Computed values

| Formula | Symmetry | System | Functional | Result |
|---|---|---|---|---|
| CsInBr2 | R-3m | - | DFT-PBEsol | softest optical mode frequency at q = 0 (negative if unstable) 34.03 cm-1; one-third of the trace of the high-frequency dielectric tensor 3.803; n_avg (long-wavelength limit, mean over directions) 1.950; optical birefringence (extraordinary minus ordinary) -0.096 |
| SrCu | R-3m | -2% uniaxial strain along [0001] | SevenNet-l3i5 (machine-learned potential) | softest optical mode frequency at q = 0 (negative if unstable) 71.91 cm-1 |